Q: What does PBE0-D3(BJ) on r²SCAN+rVV10 geometries give for the reaction Si-O + HF → Si-F + H-O of one molecule with one Si-O bond in amorphous SiO2 (at one 1.65 Å bond picked for a low product, with the attacked Si bonded to 4 O, and the leaving O to 2 Si at an angle of 157° to the bond) (remark: a learned potential made the glass)?
A: The calculated zone-centre energy gap of the cell prior to the molecule's arrival is 8.25 eV, the calculated Eg (supercell, Γ, pre-reaction complex) is 8.23 eV, the calculated electronic gap of the cell at k = 0 in the transition state (TS) is 8.27 eV and the calculated HOMO–LUMO gap of the product cell at Γ is 8.29 eV.

Q: What does PBE0-D3(BJ) on r²SCAN+rVV10 geometries give for the reaction Si-O + HF → Si-F + H-O of one molecule with one Si-O bond in porous organosilicate glass (SiCOH) with a CH3:Si ratio of 2:3 (Si27C18O45H54 model) (cleavage of one 1.63 Å bond chosen for a low-lying product, between an attacked Si bonded to 3 O and 1 C and a leaving O bridging 2 Si at an angle of 138°) (remark: the glass is a bond-switching model)?
A: The calculated zone-centre energy gap of the cell prior to the molecule's arrival is 7.82 eV, the calculated Eg (supercell, Γ, pre-reaction complex) is 7.80 eV and the calculated HOMO–LUMO gap of the product cell at Γ is 7.82 eV.

Task: estimate the r²SCAN+rVV10 result for the reaction Zr-O + HCl → Zr-Cl + H-O of one molecule with one Zr-O bond in amorphous-phase ZrO2 (one bond selected for low TS and product energies, r = 1.94 Å, CN(attacked Zr) = 6 O, CN(leaving O) = 2 Zr, angle at the leaving atom 150°) (remark: a learned potential made the glass; the molecule falls apart with no barrier).
Answer: calculated HOMO–LUMO gap of the product cell at Γ 4.08 eV

Task: estimate the PBE0-D3(BJ) on r²SCAN+rVV10 geometries result for the reaction Si-O + HCl → Si-Cl + H-O of one molecule with one Si-O bond in P-doped silica glass (PSG, atomic P/Si = 1/8, Si32P4O74 supercell) (single reaction site picked for a low TS: breaking bond 1.63 Å, first shell of attacked Si 4 O, first shell of leaving O 2 Si, angle at leaving atom 127°) (remark: the glass is a bond-switching model).
Answer: calculated zone-centre energy gap of the cell prior to the molecule's arrival 7.93 eV, calculated Eg (supercell, Γ, pre-reaction complex) 7.59 eV, calculated electronic gap of the cell at k = 0 in the transition state (TS) 6.96 eV and calculated HOMO–LUMO gap of the product cell at Γ 7.66 eV

Task: estimate the r²SCAN+rVV10 result for the reaction Si-O + H2O → Si-OH + H-O of one molecule with one Si-O bond in amorphous Na2Si2O5 (at one 1.56 Å bond picked as typical, with the attacked Si bonded to 4 O, and the leaving O to 1 Si and 3 Na at angles of 112°, 113° and 144° to the bond) (remark: a learned potential made the glass).
Answer: calculated zone-centre energy gap of the cell prior to the molecule's arrival 4.21 eV and calculated Eg (supercell, Γ, pre-reaction complex) 4.22 eV

Task: estimate the r²SCAN+rVV10 result for the reaction Si-CH3 + NH3 → Si-NH2 + CH4 of one molecule with one Si-CH3 bond in amorphous SiC:H dielectric whose H atomic fraction is 42% (represented by Si40C44H60) (attack at Si in 4-fold C coordination, breaking a typical 1.89 Å bond to C, which has 3 H and 1 Si nearest neighbors and bond angles of 111°, 111° and 112° with that bond) (remark: the glass is a bond-switching model).
Answer: calculated zone-centre energy gap of the cell prior to the molecule's arrival 3.24 eV, calculated Eg (supercell, Γ, pre-reaction complex) 3.22 eV, calculated electronic gap of the cell at k = 0 in the transition state (TS) 2.34 eV and calculated HOMO–LUMO gap of the product cell at Γ 3.25 eV

Q: What does PBE0-D3(BJ) on r²SCAN+rVV10 geometries give for the reaction Si-N + NH3 → Si-NH2 + H-N of one molecule with one Si-N bond in amorphous-phase Si4O5N2 (at one 1.84 Å bond picked for a low transition state and for a low product, with the attacked Si bonded to 3 O and 1 N, and the leaving N to 3 Si at angles of 110° and 142° to the bond) (remark: a learned potential made the glass; the molecule falls apart with no barrier)?
A: The calculated HOMO–LUMO gap of the product cell at Γ is 6.41 eV.

Q: What does PBE0-D3(BJ) on r²SCAN+rVV10 geometries give for the reaction Si-O + H2O → Si-OH + H-O of one molecule with one Si-O bond in borophosphosilicate glass (BPSG) with 3 B and 2 P atoms per 14 Si atoms (Si28B6P4O75 cell) (single site chosen for a low-energy product: bond length 1.65 Å, Si under attack bound to 4 O, departing O bound to 1 P and 1 Si with a bond angle of 137°) (remark: the glass is a bond-switching model)?
A: The calculated zone-centre energy gap of the cell prior to the molecule's arrival is 7.73 eV, the calculated Eg (supercell, Γ, pre-reaction complex) is 7.76 eV, the calculated electronic gap of the cell at k = 0 in the transition state (TS) is 6.99 eV and the calculated HOMO–LUMO gap of the product cell at Γ is 7.48 eV.